[ωB97X-D3(BJ)] gas-phase reaction Si(CH3)3(N(CH3)2) + Si(OOH)(OSiH3)3 → Si(CH3)3(OOSi(OSiH3)3) + HN(CH3)2, second reactant: a molecular model of a hydroperoxide; surface modeled: silica: entropy change of the reaction at 298 K and 1 bar = -25.6 J/(mol K), zero-point energy difference (products minus reactants) = 2.0 kJ mol⁻¹
[PBEsol + Boltzmann transport with electron-phonon scattering] β-divanadium hydride in #12, cell setting with b < a < c (remark: the same calculation in r2SCAN missed its lab check; the lattice has imaginary phonons at 295 K in one or more functionals): electron-phonon resistivity ρ_e-ph at 295 K (inverse of the orientationally averaged conductivity) = 19.1 μΩ·cm, electron mean free path at 295 K, ρλ/ρ_ph = 3.60 nm
[harmonic transition-state theory on rev-vdW-DF2] the reaction N2H4* + F* → NH2NH* + HF* on W(110) (remark: this method missed its lab check on barriers; a lower minimum lies just before the saddle): log10 of the forward rate constant in s⁻¹ at 200 °C, per site at unit coverages = 5.9, log10 of the forward rate constant in s⁻¹ at 300 °C, per site at unit coverages = 7.2, log10 of the forward rate constant in s⁻¹ at 400 °C, per site at unit coverages = 8.2
[HSE06] Ge3≡Ge• dangling bond near the GeO₂/Ge(001) interface, 1.5 Å into the Ge from interface 2, total charge +1, reaction: Ge-H → bare Ge + H in a nearby bond (remark: one path at one site in one model; the products have a lower arrangement; a carrier stays in the bands, so the reacting atoms have another charge; not checked against measurements): reaction energy = 1.28 eV
[PBEsol on HSE06 geometries] zinc-blende SiGe in F-43m, vacancy of Si, an ordered alloy, charge -3, spin 1/2, about C2v symmetry, nucleus: Ge with 4 Si at 2.40 to 2.41 Å, 4.16 Å from the atom with the most spin, mean of 4 alike: Voronoi spin population of the atom = 0.016 electrons
[r²SCAN with half a core hole] InGaZnO₄ (amorphous), O atom (neighbours In at 2.09 Å (which has 5 O), In at 2.10 Å (5 O), In at 2.14 Å (5 O); 2.63 Å from the defect) at an O vacancy (charge +2; the missing O was bonded to 2 In and 2 Zn; nearest metals Zn at 2.2 Å, In at 2.4 Å, In at 2.4 Å, Ga at 3.0 Å and Zn at 3.5 Å), broadened by 1 eV, energy scale aligned to the experimental peak of ZnO (remark: not checked against measurements; a learned potential made the glass; includes a lasting rearrangement of the glass): absolute height of the 1st of 3 peaks in the oxygen K-edge absorption spectrum = 0.98 Mb, O K-edge XAS peak cross-section (peak 2 of 3) = 0.72 Mb, σ_abs at the 3rd of 3 O K-edge peaks = 0.73 Mb
[PBEsol] diffusion of the interstitial O along the Σ9 (221)[1-10] symmetric tilt grain boundary in CsCl-type NiAl (remark: not checked against measurements): energy of the defect at the boundary minus that of the same defect in bulk NiAl = -1.84 eV
[transition-state theory on r²SCAN+rVV10] bare TiN(100), reaction RuO4 → RuO3* + O* at a full inhibitor layer of benzotriazole (bound by benzotriazole → C6H4N3* + ½ H2; 5.0 per nm²), less one molecule per cell,, 1.78 nm² cell, gas at 10 Pa (remark: not checked against measurements; from a constrained structure, not a true saddle; the adsorbed precursor is ionized, so this holds only at about one per cell; the rate leaves out the wait in a deeper state, so may be far too fast; the top may be a constrained point on the way into the layer; with estimated vibrations): activation energy of the reaction from the adsorbed state, from the local Arrhenius slope at 250 °C = 0.89 eV, log10 of the prefactor of the reaction from the adsorbed state in s⁻¹ at 250 °C = 12.1, decadic logarithm of the rate coefficient in s⁻¹ for reaction out of the adsorbed state at 250 °C = 3.5
[PBEsol ΔSCF on r²SCAN geometries] diamond-cubic germanium, P–vacancy pair (E center) (Vac_{Ge}–P_{Ge}), at the measured lattice, charge -3, atom: Ge with 1 P at 2.38 Å and 3 Ge at 2.45 to 2.48 Å, 2.4 Å from the defect (remark: such values missed their lab check; one k-point can split like atoms by about 0.3 eV; less sure, as charge may have moved towards the hole): ΔE_B(Ge 2p) relative to the perfect crystal = -0.29 eV
[rev-vdW-DF2] substitutional C at a lattice site 2.3 Å below the stepped Ru(10-15) surface, relaxed C position: off-site: perpendicular height of carbon measured from the outermost atoms of the clean surface = -0.34 Å, displacement Δr of C from its nominal lattice site = 2.34 Å, nearest-neighbor C–Ru distance = 1.97 Å, net Bader charge of C = -0.67 e, maximum host-atom displacement = 0.08 Å
[RPBE ΔSCF on r²SCAN+rVV10 geometries] clean Mo(110), C atom (bonded to 2 H, C and Ga, and to Mo of the surface; one of 2 alike) of intact adsorbed GaEt3, areal coverage of 0.89 per square nanometer (remark: not checked against measurements; at best metastable, as a reacted form is lower): core-level C 1s binding-energy shift (relative to C bonded to 2 H, C and Ga in gaseous GaEt3, after adding the adsorbate-free surface's work function) = -1.24 eV
[CCSD(T)//PBE0-D3(BJ)] gas-phase reaction BMe2(OMe) → BMe2 + OMe (remark: not checked against measurements): bond-breaking enthalpy at 298 K = 574.5 kJ mol⁻¹
[r²SCAN+rVV10//rev-vdW-DF2] Ir(CH₂CHCH₂)(CO)₃* dissociation to Ir(CH₂CCH₂)(CO)₃* + H* at the (111) surface of iridium (remark: the same calculation in rev-vdW-DF2 missed its lab check; the barrier may be far too high, as the path may not begin at the reactant's lowest pose; it probably has a faster way to split): E_TS relative to the gas-phase reactant = -4.17 eV
[RPBE-D3//r²SCAN+rVV10] SiMe3(NEt2) adsorbed on Si(100)-(2×1), with one H on each dimer atom, coverage 0.85 per nm², intact (remark: not checked against measurements): E_slab+ads − E_slab − E_ads,free = -0.53 eV
[rev-vdW-DF2] reaction C6H6* → cyclo[CCHCHCHCHCH]* + H* on Si-terminated C54-TiSi2(111) (remark: not checked against measurements): ΔE of reaction with adsorbates at infinite separation = -0.01 eV
[ωB97M-V//ωB97X-D3(BJ)] intermediate of the gas-phase protolysis Pt(MeCp)(CH3)3 + HCl → Pt(MeCp)(CH3)2Cl + CH4, singlet electronic state, Pt still bonded to C and H newly bonded to C, no other reacting bonds present (remark: not checked against measurements): H(298 K) − ΣH(free reactants, 298 K) = 106.9 kJ mol⁻¹
[r2SCAN] α-quartz SiO2 in P3221, F on O's site next to Hf on Si's site, charge +1: Bader partial charge q on one oxygen atom lying 1.8 Å from the defect center = -1.41 e, average Bader charge of 2 O atoms 1.9 Å from the defect center = -1.40 e, Bader partial charge q on one silicon atom lying 3.0 Å from the defect center = 3.24 e, Bader partial charge q on one silicon atom lying 3.2 Å from the defect center = 3.21 e, Bader partial charge q on one silicon atom lying 3.3 Å from the defect center = 3.22 e, Bader partial charge q on one oxygen atom lying 3.4 Å from the defect center = -1.61 e
[r²SCAN + SOC] D8m pentamolybdenum trisilicide, crystal structure from r2SCAN: G/A (ballistic) across (001) = 0.429 ×10¹⁵ S/m², G/A (ballistic) across (100) = 0.490 ×10¹⁵ S/m², G/A (ballistic) across (110) = 0.458 ×10¹⁵ S/m², G/A (ballistic) across (101) = 0.442 ×10¹⁵ S/m², G/A (ballistic) across (111) = 0.449 ×10¹⁵ S/m²
[HSE06 on r²SCAN geometries] a-In–Ga–Zn–O with cation ratio In:Ga:Zn = 4:2:3, Zn atom (bonded to 4 O; 3.16 Å from the defect) at interstitial H (charge +1; as a hydroxyl; nearest metals Zn at 2.3 Å, Zn at 2.6 Å, Zn at 2.7 Å, In at 2.8 Å and In at 2.8 Å) (remark: such values missed their lab check; a learned potential made the glass): ⁶⁷Zn C_Q = 22.0 MHz
[r²SCAN + Boltzmann transport with a constant mean free path] TaReSi in P-62m, r2SCAN structure (remark: not checked against measurements): [ρ(B) − ρ(0)]/ρ(0) (orbital, B ⊥ J, mean of three axes, Bλ = 100 T nm) = 2.1 %, [ρ(B) − ρ(0)]/ρ(0) (orbital, B ⊥ J, mean of three axes, Bλ = 1000 T nm) = 46 %, relative resistivity change from orbital motion in a longitudinal magnetic field, averaged over three axes at Bℓ = 100 T nm = 0.96 %, relative resistivity change from orbital motion in a longitudinal magnetic field, averaged over three axes at Bℓ = 1000 T nm = 15 %
[HISS] alpha-aluminium oxide in #167, Se substitutional on O, net spin moment: 1 μB for charge +1, 0 μB for charge 0 (remark: one charge is never the lowest (negative U); such values missed their lab check): photon energy of vertical emission on electron capture at charge +1, if radiative = 5.26 eV, Franck-Condon photoionization energy for electron release from charge 0 = 7.79 eV, vertical emission energy for radiative hole capture at charge state 0 = 1.65 eV, vertical photoionization energy for hole emission from charge state +1 = 4.19 eV
[r²SCAN with semicore states] amorphous Ga-Zn-O with Ga:Zn = 5:1, O atom (bonded to 2 Ga and 1 Zn at 1.82 to 1.90 Å), no defects, quench #1 (remark: such values missed their lab check; a learned potential made the glass): NQCC C_Q for ¹⁷O = 6.03 MHz
[r²SCAN+rVV10] one nickel atom on a free-standing graphene sheet with a single carbon vacancy (remark: not checked against measurements; leaving the opening costs more): cross-layer diffusion barrier starting at the landing site = 1.96 eV
[PBE0-D3(BJ)//ωB97X-D3(BJ)] the gas-phase ion-pair formation e⁻ + HfH3Cl → HfH2Cl⁺ + H⁻ + e⁻ (remark: not checked against measurements): thermodynamic threshold energy at 0 K = 10.03 eV